Calculated properties

LAK predicts that Y<sub>4</sub>N<sub>3</sub> (space group Pm-3m) has a near-Fermi-level density of states (DOS, window half-width ≈ 0.2 eV) of 0.399 states/eV per atom.